Computed values

Calculations on a (100) slab of SrPtGa3 in Cmcm, No. 63 (d_slab = 12.6 Å) with MACE-MPA-0 (machine-learned potential) yield a surface energy of 0.93 J/m2. With PET-OMat-S (machine-learned potential), we obtain for a (11-20) slab of PtCu2 in P-3m1, No. 164 (d_slab = 6.7 Å) a surface energy of 1.79 J/m2. Calculations on the (001) surface of MgHf2O5 in Cmcm (10.4 Å film) with DFT (r2SCAN) yield a surface energy of 1.93 J/m2. With DFT-PBEsol, we obtain for a (101) slab of Nb5Mo4Fe in P4/mmm, No. 123 (d_slab = 9.3 Å) a surface energy of 3.22 J/m2.